Q: What does r²SCAN+rVV10 give for GeH$_{4}$ on the pristine bixbyite In$_{2}$O$_{3}$ (111) surface (0.56 intact molecules per nm²) (remark: at best metastable, as a reacted form is lower in r2SCAN+rVV10)?
A: The nearest nonbonded approach of adsorbate H to surface In is 2.55 Å and the largest change in Ge-H bond length on adsorption is 0.014 Å.

Q: What does r²SCAN+rVV10 give for the H$_{2}$/InP(110) adsorption system with a bare substrate (0.68 intact molecules per nm²)?
A: The nearest nonbonded approach of adsorbate H to surface In is 2.80 Å and the largest Δr(H–H) upon adsorption is 0.007 Å.